[r2SCAN on r2SCAN+rVV10 geometries] bare monoclinic-phase HfO2 (001) substrate, surface Hf atom (bonded to 5 O, and to Cl of the adsorbate; 0.9 Å below the adsorbate-free surface's top heavy atom; Hf-O 1.93 to 2.18 Å, Hf-adsorbate Cl 2.79 Å) beside reacted Si2Cl6 (split into Cl4Si2 (on O) and 2 × Cl (on Hf)), coverage 0.95 per nm² (remark: the surface is metastable, as it has a lower form; other products may be lower): Bader charge of Hf (ground state) = 2.59 e, Bader charge of Hf (with the core hole, counting its charge) = 2.71 e